* MgSnGe2N4 in Cm: r2SCAN meta-GGA a 8.958 Å, lattice parameter b 5.598 Å, cell length c 5.119 Å, theoretical density 5.318 g/cm^3, nearest-neighbor distance averaged over all atoms 1.909 Å, β angle of the conventional unit cell 123.1 deg
* B1 KH: HSE06@PBE calculated band gap E_g 4.48 eV